Simulation summary

Formula & Space group & System & Method & Result \\
\hline
AgTeO3 & P21/m & N on O's site & r2SCAN, against HSE06's band edges & E$_C$ − E$_D$ 1.77 eV; depth of the impurity acceptor level above the top of the valence band 1.44 eV; depth of the defect's deepest level from the nearer band edge 1.25 eV \\
chromium tantalate & I4$_1$md & - & MS2 & formation energy -2.66 eV per atom \\
Ni5RuPt5Cu & Pmmm & - & r²SCAN & ρ 15.13 g/cm^3; energy above the convex hull of competing phases 50 meV/atom; cohesive energy (E$_{coh}$) 5.23 eV per atom; electronic DOS g(E$_F$) 0.86 per eV per atom \\
Hf3Zr3Os4Hg3 & I4mm & - & r²SCAN & magnetic moment per atom 0.00 Bohr magnetons per atom \\
Ruddlesden-Popper Sr2ZrO4 & I4/mmm & (001) surface & r²SCAN & ionisation energy 4.44 eV \\
LiSc$_6$HfTa$_2$C$_6$Cl$_6$ & C2/m & - & r²SCAN & G 55 GPa; Young modulus 133 GPa \\
BeGeSb$_2$ & I$\bar{4}$2d & (110) facet & r2SCAN+rVV10 & γ$_{surf}$ 0.90 J/m2 \\
tin(IV) pyrophosphate & P$\bar{1}$ & (001) facet & band alignment in G0W0 (on r2SCAN's bands) & G0W0 ionization potential 10.69 eV; depth of the G0W0 conduction band minimum below the vacuum level at the most stable surface 2.74 eV \\
Be$_7$C$_2$N$_2$ & Pmma & - & r²SCAN & G 213 GPa; Young modulus 478 GPa \\
HgCd$_3$TeSe$_3$ & R3m & - & HSE & theoretical direct gap E$_g$^dir 0.97 eV; theoretical E$_g$^SOC 0.79 eV \\
CuZnScS$_3$ & R3m & - & HSE & theoretical direct gap E$_g$^dir 2.56 eV \\
Na$_2$CaRu$_4$P$_4$ & I4/mmm & - & r²SCAN & formation energy -0.83 eV per atom \\
PbSm2ZrO7 & Ama2 & (110) surface & r²SCAN & γ$_{surf}$ 0.81 J/m2 \\
Zr$_5$Cd$_4$SnB$_8$ & P3m1 & (0001) facet & r²SCAN & γ$_{surf}$ 0.31 J/m2 \\
Mg3HfBe2B26 & P-1 & - & r2SCAN+rVV10 & theoretical band gap 0.67 eV \\
Sn$_3$Ta$_4$O$_{16}$ & I$\bar{4}$3m & - & HSE & theoretical band gap 5.01 eV \\